Computed values

We ran WC on Cu2Al3 (space group P-3m1) and found that its average DOS within approximately ±0.2 eV of the Fermi level is 0.281 states/eV per atom.
When Cu2SiP2 (space group Pmmm) (at 5 GPa) is calculated with PBEsol (remark: doubtful), the average DOS within approximately ±0.2 eV of the Fermi level is 0.386 states/eV per atom.